Crystal & Symmetry & Case & Theory & Remark & Result \\
\hline
reaction Ru(Me-amd)2(CO)* → Ru(Me-amd)(CO)* + Me-amd* on Ru/Si-terminated CsCl-type RuSi(110) & - & Me-amd: N,N'-dimethylacetamidinate & harmonic transition-state theory on RPBE//rev-vdW-DF2 & - & 200 °C forward rate constant, log10(k/s⁻¹) 7.6; 300 °C forward rate constant, log10(k/s⁻¹) 8.6; 400 °C forward rate constant, log10(k/s⁻¹) 9.3; lg(k$_{rev}$/s⁻¹) at 300 °C, site-normalised, unit coverages 1.4 \\
a-InGaZnO$_4$ model prepared by cooling at 270 K/ps & - & O atom (bonded to 2 In and 2 Zn; 3.57 Å from the defect) at an O vacancy holding one H (charge +1; as H on metal; the missing O was bonded to 1 In, 1 Ga and 2 Zn; nearest metals Ga at 1.9 Å, In at 2.2 Å, Zn at 2.3 Å, Zn at 2.5 Å and Zn at 3.6 Å) & HSE06 on r²SCAN geometries & such values missed their lab check; a learned potential made the glass; includes a lasting rearrangement of the glass & ¹⁷O C_Q 2.93 MHz \\
wurtzite Al$_{0.67}$Sc$_{0.33}$N alloyed with La at 8.33% of the cation sites & - & (0001) film at -3% biaxial strain, one quasi-random Al28Sc16La4N48 cell & DFT (LDA) & not checked against measurements & cell parameter a 3.208 Å; c-axis lattice constant 5.199 Å \\
bare Mo(110) & - & trimethylindium adsorbed on a full inhibitor layer of aniline (bound by aniline → C6H6N* + ½ H2; 2.6 per nm²), less one molecule per cell,, 1.54 nm² cell & r²SCAN+rVV10 & - & d$_{min}$(C_molecule–Mo_surface) 2.30 Å; d$_{min}$(In_molecule–Mo_surface) 2.93 Å; z(In, precursor) − z(top heavy atom, undisturbed layer) 0.1 Å; Q$_{Bader}$(adsorbate) -0.62 e \\
aqueous cleavage of the Ti-N bond of Ti(OH)3-NHTi(OH)3 (a cluster model of the oxidised surface of a nitride of Ti) by water (helped by NH3) & - & 3 further explicit waters, etchant at 1 mol/L, hydrolysis & r²SCAN-D4/SMD//B3LYP-D4 & this method missed its lab check; the change with temperature is unreliable; the metal has fewer neighbors than in many solids, so may react far more easily than its film; the metal may hold too few waters; ωB97M-V's barriers on metals are below measured ones; forms with a further bridge, which can be much lower, were left out & per-bond log10 TST rate (rate in s⁻¹) for 1 M etchant at T = 80 °C 9.6 \\
SiO$_2$(0001) (α-quartz, initially bare, Si-O-Si terminated) after O → 2 F substitution at 3.5 sites/nm² & - & reaction O(surface) + F2(g) → 2 F(surface) + 1/2 O2(g), 1.44 nm² cell & r²SCAN+rVV10 & not checked against measurements; a rebuilt layer, which a real surface needn't reach & average reaction energy from zero to this coverage -4.78 eV \\
the gas-phase abstraction SiH3N(CH3)2 + NH2 → SiH2N(CH3)2 + NH3 & - & - & PW6B95-D3(BJ)//ωB97X-D3(BJ) & the same calculation in ωB97M-V missed its lab check on activation energies & Δ‡H at 298 K (doublet PES, referenced to separated reactants) 1.8 kJ mol⁻¹ \\
the aqueous cleavage of the Si-N bond of Si(CH3)3-NHSiH3 (a cluster model of SiCN) by HF with H3O⁺ & - & 3 further explicit waters, etchant at 1 mol/L, its parts already together, direct path with no adduct & PBE0-D3(BJ)/SMD//B3LYP-D4 & this method missed its lab check & free energy of the pre-reaction complex with respect to the isolated reactants at 25 °C -9.3 kJ mol⁻¹; free-energy barrier from the separated reactants for Si–F bond formation and Si–N bond cleavage with hydrogen transfer at 25 °C 26.7 kJ mol⁻¹; product-complex free energy at 25 °C, referenced to the free reactants -59.5 kJ mol⁻¹ \\
monoclinic HfO2 & P21/c & interstitial Hf, charge +4 & DFT (r2SCAN) & - & Q_O (Bader, single atom at r = 4.3 Å from the defect centre) -1.31 e \\
gas-phase ion-pair formation e⁻ + HfCp(NH2)2 → HfCp(NH2)⁺ + NH2⁻ + e⁻ & - & - & ωB97M-V//ωB97X-D3(BJ) & not checked against measurements & thermodynamic threshold energy at 0 K 9.69 eV \\
AlMe2Cl adsorbed on W(110), with half a layer of O in threefold hollows (2×1) & - & coverage 0.88 per nm², intact & r²SCAN+rVV10 & at best metastable, as a reacted form is lower in r2SCAN+rVV10 & shortest adsorbate–surface Cl–W distance 2.64 Å; shortest adsorbate–surface Al–O distance 1.84 Å; largest change in Al-Cl bond length on adsorption 0.323 Å \\
the gas-phase protolysis BBr3 + HCOOH → BBr2OCHO + HBr & - & - & transition-state theory with Eckart tunneling on r²SCAN-D4//ωB97X-D3(BJ) & the same calculation in ωB97M-V missed its lab check on rates; overstated, as the saddle lies below the reactants & log₁₀ of the second-order rate constant (cm³ molecule⁻¹ s⁻¹) in the infinite-pressure limit at 100 °C -11.7; log₁₀ of the second-order rate constant (cm³ molecule⁻¹ s⁻¹) in the infinite-pressure limit at 200 °C -12.2; log₁₀ of the second-order rate constant (cm³ molecule⁻¹ s⁻¹) in the infinite-pressure limit at 300 °C -12.6; log₁₀ of the second-order rate constant (cm³ molecule⁻¹ s⁻¹) in the infinite-pressure limit at 400 °C -12.8 \\
alpha-GaN & - & iron at the gallium position neighboring a nitrogen vacancy, charge +3, spin 5/2, about C3v symmetry, nucleus: Ga with 4 N at 1.91 to 2.00 Å and 1 Fe at 2.71 Å, 2.71 Å from the atom with the most spin, mean of 3 alike & DD-PBE0 on HSE06 geometries & the sign means little, as η is near 1 & ⁶⁹Ga quadrupole coupling constant 22.9 MHz \\
N at the coincidence interface of Ru(0001) with N-terminated TiN(111) & - & one solute atom per 1.01 nm², matched at 16:13 surface cells, rotated by 13.9°, TiN strained by 0.3% and 0.3% & DFT-PBEsol & the same calculation in r2SCAN missed its lab check; an idealized interface, with no sites tried inside the TiN & solute-induced change in the work of separation per solute atom in the Rice-Wang model, solute on the Ru side after fracture (negative = embrittling) -2.63 eV \\
bare TiN(100) & - & O atom (bonded to C and Al, and to Ti of the surface) of intact adsorbed AlMe2(OiPr), coverage 0.86 per nm² & r²SCAN ΔSCF on r²SCAN+rVV10 geometries & its lab check passed, but had no case like this; the hole is probably overscreened in this small cell & binding energy of the O 1s photoemission line (zero at the Fermi level, calibrated using one measured line) 532.48 eV \\
Cu6/Ag(111) & - & lowest flat-lying form & r²SCAN+rVV10 & - & shortest Cu-Cu bond length in the cluster 2.45 Å; min. distance to a surface silver atom 2.53 Å; net atomic charge summed over the cluster, Bader method 0.19 e; Hirshfeld-partitioned net spin moment on the supported cluster 0.0 μ_B; adhesion energy of the cluster to the support, without cluster relaxation energy (positive = attractive) 7.59 eV \\